r²SCAN gives rhombohedral TlGa25SbAs25 [R3, No. 146] an electron Fröhlich coupling constant α of 0.050, a Fröhlich polaron binding energy for electrons of 1.7 meV, a Fröhlich polaron mass for electrons of 0.046 m₀, a Fröhlich coupling constant for holes of 0.15, a large hole polaron binding energy of 4.9 meV and a large-polaron mass m_pol (holes) of 0.407 m₀.